First-principles data

| crystal | space group | system | theory | remark | result |
|---|---|---|---|---|---|
| Ba4In6O13 | Iba2 | (010) surface, ending in InO over O | r2SCAN meta-GGA | - | shift of the outer O atoms toward the vacuum, relative to the slab midplane -0.08 Å; shift of the outer In atoms toward the vacuum, relative to the slab midplane -0.22 Å |
| Ba3Sc(CO3)F7 | #63 | v_C^{0} center, C-rich | r2SCAN meta-GGA | - | E_form 6.53 eV |
| MgCd3S4 | #215 | S_i center | r2SCAN+rVV10 with HSE06 band edges | - | E_ZPL (electron capture, initial charge +1) 2.06 eV; reorganization energy for electron capture by the q = +1 defect 0.44 eV; avg. phonon energy (e⁻ capture at q = +1) 36 meV; lower limit of the Huang-Rhys parameter for electron capture at q = +1 12.1; classical electron capture barrier for charge state +1 1.49 eV; E_em (radiative e⁻ capture, initial charge +1) 1.62 eV |
| Cu2Al2Te3Se | #5 | F_Te center, site 2a at 0 0.74 0, in the growth that favours it most | r2SCAN+rVV10 with HSE06 band edges | - | defect formation energy with E_F halfway between the VBM and CBM 2.69 eV |
| Sr6SeS5 | #12 | Li_Sr center, site 8j at 0.25 0.33 0.75 | r2SCAN+rVV10 with HSE06 band edges | - | E_ZPL (electron capture, initial charge 0) 2.67 eV; reorganization energy for electron capture by the q = 0 defect 0.50 eV; avg. phonon energy (e⁻ capture at q = 0) 26 meV; lower limit of the Huang-Rhys parameter for electron capture at q = 0 19.2; classical electron capture barrier for charge state 0 2.34 eV; E_em (radiative e⁻ capture, initial charge 0) 2.17 eV |
| Ca2Pd2Ge | Fdd2 | (100) surface, ending in half a plane of Ge over CaPd | r2SCAN meta-GGA | - | average surface stress (f_xx + f_yy)/2 (positive in tension) 1.3 N/m |
| antimony telluride (Sb2Te3) | #12 | H_i center, in the growth that favours it most | r2SCAN+rVV10 with HSE06 band edges | further charges may be stable | defect formation energy with E_F halfway between the VBM and CBM 1.33 eV |
| InV2O5 | Cmcm | - | r2SCAN meta-GGA | - | local magnetic moment on V 1.14 μB |